DFT results

* HfSn2Te3S2Se, sheet: DFT-PBEsol E_f -0.51 eV per atom